Calculated properties

## orthorhombic ReMoO6 (Amm2)
r2SCAN results
remark: doubtful: it includes the strain energy of another functional's geometry
formation energy: -1.81 eV/atom